Calculated properties

According to PBEsol, Zn substituting for Al in Ba3AlO5 (I4/mcm) (1 in 8) has a substitution energy E_sub of 5.84 eV.
At the r2SCAN+SOC level, an In substitutional on Sn in Ge11 Sn1 (R3) (1 in 4) (remark: doubtful: it includes the strain energy of another functional's geometry) shows a substitution energy E_sub of 0.26 eV.
At the r²SCAN level, a Ga substitutional on Al in Ag1 Al1 Sc1 Zn1 (F-43m) (1 in 8) shows a substitution energy E_sub of 0.21 eV.
At the r²SCAN level, a S substitutional on Se (site 1 of 4) in ordered PtSe1.6Te0.4 (P-1) (1 in 16) (remark: doubtful: it includes the strain energy of another functional's geometry) shows a substitution energy E_sub of 0.00 eV.
According to r2SCAN+rVV10, Ti substituting for Sc in Sc6TeO12 (R-3) (1 in 12) (remark: doubtful: the cell isn't fully relaxed) has a substitution energy E_sub of 2.10 eV.
According to mBEEF, a Sn substitutional on Mg (next to 2 Ag, 1 Au, 5 La and 4 Mg) in Ag1 Au1 La2 Mg4 (Amm2) (1 in 16) (remark: doubtful: it includes the strain energy of another functional's geometry) has a substitution energy E_sub of -0.63 eV.
According to PBEsol, a Zn substitutional on Ti in A15 Ti3Au (1 in 24) has a substitution energy E_sub of 0.79 eV.
At the PET-OMAD-S (machine-learned potential) level, a Sr substitutional on Ca in Ca2 Ru1 Zn3 (R-3m) (1 in 8) shows a substitution energy E_sub of 0.56 eV.